At the r2SCAN level, N-site S (site 3 of 3) in ordered Hf0.2Ti0.8N (R-3m, #166) (5% S substitution) shows a density of states within about 0.4 eV of the Fermi level of 0.387 states/eV per atom.
According to PBEsol, a neutral Ga monovacancy (site 4 of 4) in ordered Na0.5Li0.5Ga4 (C2/m, #12) (30-atom host supercell) has a density of states within about 0.4 eV of the Fermi level of 0.288 states/eV per atom.
At the optB88-vdW level, NiAl5 (Cmmm) shows a density of states within about 0.4 eV of the Fermi level of 0.442 states/eV per atom.
According to TPSS, ordered TaWGe0.5Si3.5 (Imm2, #44) has a density of states within about 0.4 eV of the Fermi level of 0.265 states/eV per atom.